Simulation summary

Calculations on Re3Zr4 (No. 191) with phonons alone in r²SCAN, at 300 K yield an electron mean free path at 300 K of 5.3 nm.

With derived from perturbation theory for the dielectric response (r²SCAN), we obtain for BiPS3Se (No. 2) an in-plane birefringence Δn of 0.325.

With PBEsol, we obtain for C15 LaPt2 (Fd-3m) a resistivity anisotropy ρ_max/ρ_min of 1.00, an intrinsic (phonon-limited) resistivity along the easy transport direction at 300 K of 29.18 μΩ cm and a 300 K nanowire resistivity for a square cross section 8 nm on a side of 52.5 μΩ cm.

Calculations on Ac2RaS3Te3 (No. 59) with r²SCAN+rVV10 yield a width of the transparency window above the lowest plasmon of 0.37 eV, a width of the spectral range with hyperbolic behavior of 2.21 eV, a C* value in CIELAB colour space of 56, a lightness in CIE L*a*b* colour space of 79, a CIE a* of -5 and a b* of 56.

With r2SCAN, we obtain for BaHRb3Te2 (No. 107) a formation energy of -1.2 eV per atom.

With a calculation of effective masses (r²SCAN on HSE06's structure, without spin-orbit coupling), we obtain for LiBaP (P63/mmc) a smallest principal effective mass of holes of 0.55 m0, a hole effective mass in the heaviest direction of 0.64 m0, a VB1–VB2 splitting at the VBM of 0.02 eV, a smallest vertical gap to the next band up among states near the conduction band edge of 0.26 eV, a minimum VB1–VB2 splitting over states near the VBM of 0.00 eV and an average effective mass of the heavier carrier (r2SCAN) of 0.61 m0.

With PBEsol, we obtain for ThB12 (Fm-3m) a fully quasi-harmonic average linear thermal expansivity at 300 K using the PBEsol functional of 4.2 ppm/K and a proportion of the expansion from γ > 0 modes offset by γ < 0 modes at 300 K in PBEsol of 0.0 %.

With HSE06, we obtain for LuNa3O5Ti (No. 5) an energy relative to the most stable decomposition products of 35 meV/atom.

With r²SCAN with spin-orbit coupling, we obtain for AuSbSe (No. 29) a VBM spin splitting (r2SCAN) of 126 meV, a CBM spin splitting (r2SCAN) of 96 meV and a valence-band-edge valley splitting calculated with r²SCAN of 126 meV.

With r2SCAN, we obtain for RhSi2Tc2 (No. 139) a logarithmic moment ω_log of the Eliashberg spectral function at the r2SCAN level of 12.5 meV, a r2SCAN London penetration depth λL in the clean limit of 62 nm, a ξ_clean (r²SCAN) of 37 nm, a r2SCAN superconducting gap anisotropy on the Fermi surface of 45 % and a λep⟨(ħω)²⟩ with the r²SCAN functional of 345 meV².

Calculations on CaMg2Si3 (P6/mmm) with PBEsol yield a formation energy of -0.1 eV per atom.

Calculations on CuSScSe (No. 156) with HSE06 yield a theoretical VBM–CBM gap of 1.6 eV.

Calculations on PoSnTh2 (No. 166) with r2SCAN yield a V/N of 34 Å3/atom.

Calculations on LaOPZn (No. 129) with r2SCAN yield a theoretical density of 5.75 g/cm^3, an energy relative to the most stable decomposition products of -115 meV/atom and an atomization energy per atom of 5.00 eV per atom.

Calculations on BaO4PtSn (No. 62) with r2SCAN yield a V/N of 17 Å3/atom.

Calculations on BaF6LiLu (No. 149) with r2SCAN yield a V/N of 16 Å3/atom.

Calculations on Ba2N2Te (No. 12) with r²SCAN+D3 yield a minimum ħω_p over polarizations of 0.43 eV and a fraction of incident solar radiation absorbed by a flat surface of 70 %.

With r2SCAN, we obtain for ordered InI0.5Br0.5 (No. 51) a hole effective mass in the heaviest direction of 3.08 m0, a VB1–VB2 splitting at the VBM of 0.20 eV, a smallest vertical gap to the next band up among states near the conduction band edge of 0.68 eV, a minimum VB1–VB2 splitting over states near the VBM of 0.13 eV, a splitting between the spin-up and spin-down conduction band minima of 0.00 eV and a magnitude of the exchange splitting of the valence band edge of 0.00 eV.

Calculations on Chevrel-phase Mo6S8Y with r2SCAN yield a formation energy of -1.1 eV per atom.

Calculations on Ag4Tm2Zn3 (No. 69) with r2SCAN yield a V/N of 18 Å3/atom.

Calculations on ordered Mg0.5Cd0.5S2C2N2 (No. 82) with r2SCAN yield a V/N of 20 Å3/atom.

With strained cells' levels (r²SCAN, without spin-orbit coupling), we obtain for MoSSe (No. 186) (temperature: 300, bands: hse06, carriers: holes, doping: 19) a hole deformation potential of 4.1 eV.

With r2SCAN, we obtain for AlHTi3 (No. 221) a formation energy of -0.4 eV per atom.

Calculations on L12 Au3Li with PBEsol yield a theoretical VBM–CBM gap of 0.0 eV.